At the r²SCAN level, zinc substituting for platinum in GaNiPt₂ (space group #123) (substituted fraction x = 1/16) shows a lattice constant a of 3.877 Å, a lattice constant c of 3.632 Å, a mean distance from the doped site to its 12 nearest neighbours of 2.667 Å and a change in volume per atom of -0.276 %.

According to r2SCAN+D3(BJ), Ga₃In₅Se₇S (space group #1) has a lattice constant a of 3.895 Å, a lattice constant b of 6.750 Å and a lattice constant c of 17.06 Å.

According to r²SCAN, Ga₂Fe₆B (space group #157) has a lattice constant a of 6.434 Å and a lattice constant c of 2.913 Å.

At the r²SCAN level, NaMgAsO4 (space group I-4) shows a lattice constant a of 5.243 Å and a lattice constant c of 7.700 Å.

According to r²SCAN, cubic diamond (carbon) has a lattice constant a of 3.563 Å. In experiments on C (Fd-3m), a = 3.567 Å (diamond, 298 K, recovered after high-pressure laser heating, powder XRD).

At the r²SCAN level, Cu₂SiSe₄ (space group #121) shows a lattice constant a of 5.437 Å, a lattice constant c of 10.46 Å, a density of 5.060 g/cm³, a mean distance to the nearest neighbour of 2.314 Å and a shortest distance between two atoms of 2.292 Å.

At the r²SCAN level, InAu₃Sc₂ (space group #164) shows a lattice constant a of 4.761 Å and a lattice constant c of 11.82 Å.

At the r²SCAN level, phosphorus substituting for tellurium (site 1 of 2) in Ge₄SSeTe₂ (space group #160) (substituted fraction x = 1/8) shows a lattice constant a of 3.965 Å, a lattice constant c of 43.10 Å, a mean distance from the doped site to its 6 nearest neighbours of 2.807 Å and a change in volume per atom of -2.615 %.

According to r2SCAN+D3(BJ), tantalum substituting for niobium in NbHfTe₄ (space group #164) (substituted fraction x = 1/4) has a lattice constant a of 3.827 Å, a lattice constant c of 13.59 Å, a mean distance from the doped site to its 6 nearest neighbours of 2.810 Å and a change in volume per atom of 0.132 %.

According to r²SCAN, lead substituting for sodium (site 2 of 2) in InBiNa₂Se₄ (space group #10) (with 25% lead) has a lattice constant a of 7.222 Å, a lattice constant b of 4.144 Å, a lattice constant c of 7.435 Å, a mean distance from the doped site to its 6 nearest neighbours of 3.023 Å and a change in volume per atom of 2.931 %.

According to r²SCAN, GaPd₂LaMg (space group #119) has a lattice constant a of 4.155 Å and a lattice constant c of 11.84 Å.

At the rVV10 level, Ir substituting for Nb (site 1 of 3) in NbSe2 (space group P-6m2) (1 in 12) shows a lattice constant a of 3.496 Å, a lattice constant c of 25.46 Å, a mean distance from the doped site to its 6 nearest neighbours of 2.602 Å and a change in volume per atom of -0.773 %.

At the r²SCAN level, iron substituting for zinc (site 2 of 3) in Zn₃CdMg₄O₈ (space group #156) (substituted fraction x = 1/12) shows a lattice constant a of 3.288 Å and a lattice constant c of 21.11 Å.

According to GGA-PBEsol, ZrTa4Co (space group P4/mmm) has a lattice constant a of 3.215 Å, a lattice constant c of 9.856 Å, a density of 14.24 g/cm³, a mean distance to the nearest neighbour of 2.769 Å and a mean distance from Ta to its 12 nearest neighbours of 2.923 Å.

At the r²SCAN level, Sn₁₅NbIr₈ (space group #216) shows a lattice constant a of 12.70 Å.

According to HSE06, CdSiP2 (space group I-42d) has a lattice constant a of 5.693 Å and a lattice constant c of 10.48 Å. Experiment gives it a = 5.68, c = 10.431 Å (chalcopyrite).